r²SCAN+rVV10 run on LiMg2InTe4 in I-42m finished: formation energy = -0.88 eV atom⁻¹
r²SCAN run on orthorhombic UBaO₄ in Pbcm finished: calculated band gap Eg = 2.37 eV